With r2SCAN+U, we obtain for CuCoAlO4 in P4122 a largest spin moment within a sphere of 2.43 μB and a best other order less best altermagnet of -30 meV per magnetic atom.
Calculations on Bi2 Hf1 Zr3 in Cmmm with r2SCAN meta-GGA yield a resistivity times mean free path along worst axis of 27.6 ×10⁻¹⁶ Ω m².
Calculations on C10H10N4O6Zn in P21/c with r2SCAN+rVV10 yield a volume of 9.0 Å³/atom.
Calculations on Cs2 Ga9 Rb1 in I-4m2 with r2SCAN meta-GGA yield an energy of formation of -0.23 eV/atom.
With r2SCAN+rVV10, we obtain for Cd3Te2S in P3m1 an electron mass (in the ab plane) of 0.12 m_e and an electron mass (along c) of 0.12 m_e.
With r2SCAN meta-GGA, we obtain for recoil-free γ-ray resonance absorption by antimony-121 in As1 Sb1 Ti1 Zr1 in P-3m1 an isomer shift against InSb (Sb) of 1.21 mm/s, a quadrupole coupling (Sb) of 2.07 mm/s, a field gradient Vzz (Sb) of -4.71 ×10²¹ V/m² and a field gradient's asymmetry (Sb) of 0.00.
With r2SCAN+rVV10, we obtain for C2H10Ga2Ge4N2O12 in P-1 a mean Bader charge (N) of -1.17 e, a mean Bader charge (H) of 0.34 e, a mean Bader charge (Ga) of 1.98 e, a mean Bader charge (Ge) of 2.50 e, a mean Bader charge (C) of 0.30 e and a mean Bader charge (O) of -1.30 e.
With r2SCAN meta-GGA, we obtain for Rh1 Ru6 V5 in Immm (remark: metallic, and in good metals electrons carry most of the heat) a bulk over shear modulus of 2.65, a longitudinal sound speed of 6.44 km/s, a transverse sound speed of 3.23 km/s, a mean sound speed of 3.62 km/s, a Debye temperature of 453 K and a minimum lattice thermal conductivity of 1.3 W/(m K).